Simulation summary

Compound & Symmetry & Method & Computed energy band gap [eV] \\
\hline
Bi$_2$ThO$_4$S & P2/m & HSE & 1.5 \\
Ta4Nb2PdTe & Cmcm & GGA-PBEsol & 0.0 \\